DFT results

Within r2SCAN, Y2Ni2Al [Immm] is found to have a formation energy of -0.54 eV per atom.
Mg2Pb3S3Se2 [Imm2] was studied in HSE06, where its formation energy equals -0.86 eV per atom.
Within r2SCAN, VSi4C5 [R3m] is found to have a net magnetic moment of 0.10 μB per atom.
C15 TiCo2 [Fd-3m] was studied in PBEsol, where its formation energy equals -0.35 eV per atom.